VPt$_{2}$S$_{3}$Se$_{3}$ [P3m1, No. 156]; rVV10; lowest optical phonon frequency at Γ (imaginary shown as negative): 29.04 cm-1
In$_{3}$N$_{2}$As [P3m1, No. 156]; PET-OMAD-S (machine-learned potential); lowest optical phonon frequency at Γ (imaginary shown as negative): 44.16 cm-1